DFT results

CH2NH adsorbate on Mo(321) by detailed balance with unit sticking on RPBE//rev-vdW-DF2 (remark: the same calculation in rev-vdW-DF2 missed its lab check on binding energies) → log10(k_des/s⁻¹) at 200 °C -1.9, log10(k_des/s⁻¹) at 300 °C 1.5, log10(k_des/s⁻¹) at 400 °C 3.8